- Sc3LiIn3Si2 (P-62m): r2SCAN+D3(BJ)-ATM+SOC volume per atom 19 A^3/atom